1. As on Ga's site with added H near the interface of Al2O3 on cation-terminated In0.5Ga0.5As(001), 3.1 Å into In0.5Ga0.5As from interface 1 (cation-terminated top (001) face of In0.5Ga0.5As, in contact with Al2O3): DFT-r2SCAN (remark: one site in one model; shallow levels aren't counted; the passivant doesn't stay bonded at the defect) charge state stable throughout the band gap of In0.5Ga0.5As 1 e